According to optB88-vdW//rev-vdW-DF2, dissociation of H from adsorbed AlH2(CH3CH(CH3)O), leaving AlH(CH3CH(CH3)O)* with H* also adsorbed, on the Al-terminated (110) facet of Al3Ti (remark: the same calculation in rev-vdW-DF2 missed its lab check) has an activation energy from the adsorbed reactant of 0.39 eV and a TS energy vs. gas-phase reactant of -1.99 eV. According to HSE06 on r2SCAN geometries, a Ga atom (neighbours O at 1.81, 1.87 and 1.93 Å; nearest metal Zn at 3.01 Å; 1.92 Å from the defect) with the most spin in its sphere at an O vacancy (charge +1; the missing O was bonded to 2 Ga and 1 Zn; nearest metals Zn at 1.9 Å, Ga at 1.9 Å, Ga at 2.5 Å, Ga at 3.1 Å and Ga at 3.2 Å) in amorphous GaZnO_x (Ga/Zn = 2/1) (remark: not checked against measurements; a learned potential made the glass; this method's Ga and In couplings were 30 to 70% too small in two measured radicals; the isotropic part lacks core polarization; this form is never the stable one in HSE06) has a ⁶⁹Ga isotropic hyperfine coupling constant of 1828 MHz, a ⁶⁹Ga principal hyperfine coupling (smallest in magnitude) of 1762 MHz, a ⁶⁹Ga hyperfine principal value (intermediate in magnitude) of 1765 MHz and a largest-magnitude principal value of the ⁶⁹Ga hyperfine tensor of 1958 MHz. At the ωB97M-V//ωB97X-D3(BJ) level, the gas-phase dissociative ionization e⁻ + GeCl3(OiPr) → GeCl2(OiPr)⁺ + Cl + 2 e⁻ (remark: not checked against measurements) shows a thermodynamic threshold energy at 0 K of 11.70 eV. According to ωB97M-V//r2SCAN+rVV10, AlMe2(OiPr) adsorbed on hydroxylated wurtzite ZnO(10-10), with 3.0 terminal OH, 3.0 bridging OH and 3.0 H2O per nm² (coverage 0.75 per nm², intact) (remark: not checked against measurements; counts from the monomer, though the vapour can be largely dimers) has a ΔE_ads (negative means binding) of -2.18 eV. At the DFT (r2SCAN) level, polar orthorhombic (Pca21) ZrO2 with Si on 6.25% of the cation sites ((111) film at 0% biaxial strain, one quasi-random Zr30Si2O64 cell, single domain, axis 1 the long one and 3 along the polarization as counted from fluorite) (remark: not checked against measurements; the polar phase is strongly distorted) shows an effective d33 of a film clamped by its substrate, along the film normal of -4.06 pm/V. According to DFT (r2SCAN), monoclinic ZrO2, space group P21/c, doped with calcium (3.12% of cation sites) and containing 1.56% compensating oxygen vacancies (clamped to the polar phase's (001) plane at +1% biaxial strain, in its own lowest orientation, one quasi-random Zr31CaO63 cell) (remark: not checked against measurements) has a relative energy with respect to the ferroelectric Pca2_1 film of -41.1 meV per formula unit. At the rev-vdW-DF2 level, an ordered monolayer of the thiol C4H10S (R-SH → RS* + H*, R = butyl, H* on a surface anion) on bare (001) surface of the monoclinic polymorph of HfO2 (2.53 molecules per nm², 2 per cell) (remark: this kind of calculation missed its lab check) shows a monolayer thickness (top atom of the uncoated surface to top atom of the molecules, excluding H) of 4.3 Å. According to ωB97M-V//ωB97X-D3(BJ), gaseous SiMe3(OMe) (name: methoxytrimethylsilane) has an O(2p) character of the hole left by vertical ionisation of 46 %, a C(2p) character of the hole left by vertical ionisation of 36 %, a H(1s) character of the hole left by vertical ionisation of 10 % and an rms radius of the orbital vacated by ionization without geometry relaxation of 1.9 Å. At the PBE0-D3(BJ)/SMD//B3LYP-D4 level, the aqueous oxidation of the Si-H bond of Si(OSiH3)3-H (a cluster model of silicon's native oxide) by H2O2 (3 further explicit waters, etchant at 1 mol/L, multistep oxidation) (remark: this method missed its lab check; the change with temperature is unreliable) shows a log10 of the pseudo-first-order Eyring rate constant per bond in s⁻¹ at 80 °C and 1 mol/L etchant of -4.4. At the DD-RSH-CAM level, C on the W site (CW) in 2H-tungsten diselenide shows a zero-phonon transition energy for electron capture by the q = 0 defect of 0.85 eV, a Franck-Condon shift dFC for capture of an electron by a center of charge 0 of 0.07 eV, a photoluminescence peak energy for radiative recombination of a conduction-band electron with the defect in charge state 0 of 0.78 eV and a PL FWHM (300 K, electron capture, initial charge 0) of 0.14 eV. At the LC-ωPBE-D3(BJ)/SMD//B3LYP-D4 level, Ge–Si oxidation by HO2⁻(aq) in SiGe modeled as the Ge(SiH3)(OH)2-SiH3 cluster (3 further explicit waters, etchant at 1 mol/L, multistep oxidation) (remark: this method missed its lab check; the change with temperature is unreliable; another path, with a much lower barrier, may be taken instead; ωB97M-V's barriers for Ge and SiGe are far above those from measured etch rates) shows a log10 of the pseudo-first-order Eyring rate constant per bond in s⁻¹ at 80 °C and 1 mol/L etchant of 1.9. According to HSE06-D3(BJ)//r2SCAN+rVV10 with a ωB97M-V cluster correction, the etch step (*O)3Ti(OH) + HF(g) → (*O)3TiF + H2O(g) (HF replacing OH; Ti in place of the reacting Si atom) on (101)-oriented α-cristobalite SiO2 with 4.9 single surface silanol groups per square nanometer (1.63 nm² cell) (remark: not checked against measurements; a lower adsorbed state, with the proton already passed, may exist) has an energy change on adsorption of the intact reactant (negative if bound) of -0.57 eV. According to transition-state theory on rev-vdW-DF2//r2SCAN+rVV10, the reaction [C2H5O]* + MoO2Cl2 → Cl* + [C2H5O]MoO2Cl at a full inhibitor layer of ethanol (bound by EtOH → C2H5O* + H*; 5.1 per nm²) on bare C54 TiSi2(001) surface (1.57 nm² cell, gas at 10 Pa) (remark: not checked against measurements; from a constrained structure, not a true saddle; the slab has a lower form; the top may be a constrained point on the way into the layer; with estimated vibrations) has a kB T² d ln k/dT for the reaction from the adsorbed state at 400 °C of 0.63 eV, a log10 of the rate constant from the adsorbed state in s⁻¹ at 400 °C of 7.0 and a base-10 logarithm of the reactive sticking coefficient, 400 °C of -6.5. At the RPBE level, the B impurity at a coherent Ir(111)–Ru(0001) interface (one solute atom per 0.77 nm², matched at 1:1 surface cells, rotated by 0°, Ru strained by 0.5% and 0.5%) (remark: the same calculation in r2SCAN missed its lab check; an idealized interface, with no sites tried inside the Ru; the conductor would break within itself first) shows a ΔW_sep per solute atom (Rice-Wang), solute on the Ru fracture surface, negative for embrittlement of -0.63 eV. At the hybrid DFT (HSE06) level, the vacancy–C complex (VO–CO) in β-gallium oxide (in its lowest form at each charge) (remark: not checked against measurements) shows an algebraically smallest eigenvalue of Pij, the elastic dipole tensor, in the -2 charge state with EF at the valence-band edge (positive if the crystal expands) of 2.7 eV, an elastic dipole P_mid (intermediate eigenvalue, positive for outward expansion of the crystal), charge -2, EF = VBM of 10.8 eV and an elastic dipole tensor, max. principal value (q = -2, EF at VBM, > 0 for expansion) of 15.0 eV. According to HSE06 on r2SCAN geometries, an O atom (bonded to 2 In and 1 Ga; to 3 In and 1 Ga without the defect; 3.63 Å from the defect) at an O vacancy holding one H (charge +1; as H on metal; the missing O was bonded to 2 In and 1 Ga; nearest metals Ga at 1.9 Å, In at 2.2 Å, In at 2.4 Å, Ga at 3.0 Å and Ga at 3.4 Å) in amorphous InGaO_x (In/Ga = 1/2) (remark: such values missed their lab check; a learned potential made the glass) has an electric quadrupole coupling constant C_Q of the O-17 nucleus of 5.45 MHz. At the PBEsol on rescaled r2SCAN geometries level, a freestanding NW (wire axis ∥ [0001], D = 0.61 nm) of tungsten carbide (WC) in P-6m2 (8 atoms per repeat, as W4C4, 300 K, current along the wire) (remark: not checked against measurements; partly reconstructed from the ideal cut; functionals differ widely on its moments) shows a ballistic Landauer conductance of 4.08 G₀, a ballistic conductance per unit cross-sectional area of 1.08 ×10¹⁵ S/m², a conductance per unit cross section relative to bulk in the ballistic limit of 4.42, a fraction of bulk conductivity at the same constant scattering time of 6.32 and a ratio of majority-spin to total ballistic conductance of 49 %. At the optB88-vdW//rev-vdW-DF2 level, the reaction Ru(EtCp)(dmpd)* → Ru(cyclo[C(CHCH3)CHCHCHCH])(dmpd)* + H* on Ru(0001) precovered with 10.1 H per nm² (1.59 nm² cell, dmpd: 2,4-dimethylpentadienyl) (remark: the same calculation in rev-vdW-DF2 missed its lab check on clean surfaces' barriers; the search may have missed a lower arrangement of the layer) shows an activation energy from the adsorbed reactant of 0.74 eV and a transition-state energy relative to that on the clean surface, both referenced to the gas phase of 0.37 eV. According to r2SCAN+rVV10, rutile TiO2 with 1 Ti replaced by Sn in a supercell of 16 formula units (stress-free, space group Fmmm, the ideal rutile cell's axes a ≤ b) (remark: not checked against measurements) has a length of lattice vector a of 4.596 Å, a unit-cell dimension b of 4.596 Å, a lattice parameter c of 2.967 Å, a volume per formula unit of 31.34 Å3 and a maximum angular distortion of the unit cell from 90° of 0.1 degrees. At the DFT (PBEsol) level, ZrO2 in the tetragonal P42/nmc structure with Gd replacing 6.25% of the cations, charge-balanced by vacancies on 1.56% of the O sites (clamped to the polar phase's (111) plane at +3% biaxial strain, in its own lowest orientation, one quasi-random Zr30Gd2O63 cell) (remark: the same calculation in r2SCAN+rVV10 missed its lab check; the tetragonal cell is distorted, and is tetragonal only on average) shows a mean static dielectric constant at fixed strain of 45.7, a clamped out-of-plane static dielectric constant, with the fourfold axis tilted about 55° from the normal of 27.5, a lowest principal clamped static permittivity ε^S of 22.1, an intermediate principal value of the clamped static dielectric tensor of 39.3 and a largest eigenvalue of the static dielectric tensor at fixed strain of 75.8. At the DFT (PBEsol) level, the vacancy–Mg complex (VCu–MgCu) in copper (Cu) (in the lowest form on its migration path) (remark: this method missed its lab check) shows a V_rel of 1.5 Å3. According to transition-state theory on rev-vdW-DF2//r2SCAN+rVV10, the reaction O-H* + AlMe2(OiPr) → O-AlMe2* + iPrOH (AlMe2(OiPr) = isopropoxodimethylaluminium) at a full inhibitor layer of acetylacetone (enol) (bound by Hacac + OH* → C5H7O2* + H2O; 3.6 per nm²) on a-Al2O3 (7.2 OH/nm²) (1.11 nm² cell, gas at 10 Pa) (remark: not checked against measurements; one patch of a glass that a learned potential made; the slab has a lower form; with estimated vibrations) has a log10 of the rate constant from the adsorbed state in s⁻¹ at 250 °C of -7.5. At the RPBE//r2SCAN+rVV10 level, the reaction H* + H* → H2(g) (recombinative desorption) at the two atoms of one dimer (Si-H and Si-H) on hydrogen-covered silicon (001)-2×1 surface with its in-plane lattice parameter changed by +3.0% (2.51 nm² cell) (remark: not checked against measurements) shows an energy change of reaction, final state = separated products of 1.85 eV, a ΔE_rxn (adsorbed products, before desorption) of 1.85 eV and a desorption energy E_des (gaseous product) of 0.00 eV. At the HSE06-D3//r2SCAN+rVV10 level, HBr* on hexagonal La2O3(0001) hydroxylated to 10.0 OH per nm² (coverage 0.83 per nm², intact) (remark: not checked against measurements; one of several forms of this termination; the surface is metastable, as it has a lower form; at best metastable, as a reacted form is lower in r2SCAN+rVV10) shows a ΔE_ads (negative means binding) of -0.38 eV. At the scalar-relativistic r2SCAN level, an isolated pair of neutral Li and Zr atoms (lowest electronic state found, spin-unrestricted) shows a total spin squared ⟨S²⟩ at an interatomic distance of 1.4 Å of 1.17, a total spin squared ⟨S²⟩ at an interatomic distance of 1.5 Å of 1.20, a total spin squared ⟨S²⟩ at an interatomic distance of 1.6 Å of 3.80, a total spin squared ⟨S²⟩ at an interatomic distance of 1.8 Å of 8.75, a total spin squared ⟨S²⟩ at an interatomic distance of 2 Å of 8.75 and a total spin squared ⟨S²⟩ at an interatomic distance of 2.2 Å of 3.86. At the r2SCAN+rVV10 level, wurtzite-type AlN with indium substituted on 16.7% of the cation sites ((0001) film at 0% biaxial strain, one quasi-random Al40In8N48 cell, uniform polarization reversal through the layered hexagonal structure) (remark: this method missed its lab check; real films switch at far lower fields) shows a forward-switching intrinsic Ec, from the steepest gradient of the energy–polarization path of 40.4 MV/cm and an ideal coercive field from the steepest point of the switching energy profile, backward of 40.2 MV/cm. At the ωB97X-D3(BJ) level, gaseous MoCp2Br2⁺ (doublet, cation of: dibromobis(cyclopentadienyl)molybdenum) shows a net Hirshfeld charge on the Mo atom of 0.57 e, a Hirshfeld partial charge on each cyclopentadienyl group of 0.36 e, a Hirshfeld charge on each Br atom of -0.15 e, a Hirshfeld atomic spin population of molybdenum of 0.76, a Hirshfeld spin population on each cyclopentadienyl ligand of 0.01 and a Hirshfeld spin population per Br atom of 0.10. At the hybrid DFT (HSE06) level, F on O's site in amorphous In-Ga-Zn oxide (In:Ga:Zn = 1:3:6) (mean over sites, Fermi level at the conduction band minimum, against ½F2 and ½O2) (remark: a learned potential made the glass; not checked against measurements) shows a formation energy in charge state +1 of -0.50 eV. According to PBE0-D3(BJ)/SMD//B3LYP-D4, Si-N bond scission by aqueous H2SO4 in Si(NHSiH3)2(OH)-NHSiH3 (a model cluster for Si3N4) (3 further explicit waters, etchant at 1 mol/L, its parts already together, associative path) (remark: this method missed its lab check) has a ΔG‡ for Si-N bond cleavage via TS3 measured from the separated reactants at 25 °C of 14.4 kJ mol⁻¹ and a relative Gibbs energy of the post-reaction complex (25 °C, separated reactants as zero) of -41.6 kJ mol⁻¹. According to r2SCAN+rVV10, P on the W site (PW) in 2H-tungsten disulfide (remark: this charge state isn't settled) has a net atomic charge of P from Bader analysis, defect charge state -2 of 0.54 e. According to optB88-vdW//PBE0-D3(BJ), the gas-phase reaction AlH2(dmap) → AlH(CH3N(CH2)CH2CH(CH3)O) + H2 (dmap: 1-dimethylamino-2-propoxide) (remark: the same calculation in ωB97M-V missed its lab check on main-group barriers) has a single-step activation enthalpy at 298 K of 205.9 kJ mol⁻¹. According to r2SCAN-D4//PBE0-D3(BJ), the gas-phase reaction SbEt2 → SbEt + Et has a bond dissociation enthalpy, ΔH_298 of 189.6 kJ mol⁻¹.